Calculated properties

When a neutral vacancy on the C sublattice (VC) in rock-salt CZr is calculated with r2SCAN with the RPA's correction, the energy of a vacancy of C with the RPA's correction is 1.29 eV.